Simulation summary

Ta5B6 [Cmmm], dilute N solute; r2SCAN meta-GGA; heat of solution of N: 1.21 eV; heat of solution of N at saturation: 3.48 eV; change of volume by one atom of N: 2.9 Å³